formula; system; method; shortest bond length between an In atom of the adsorbate and an Ru atom of the surface [Å]
InCl3 on the bare ruthenium (0001) surface; coverage 0.99 per nm², reacted: split into InCl (on Ru) and 2 × Cl (on Ru), 2 In-Cl bonds opened; vdW-DF2; 2.84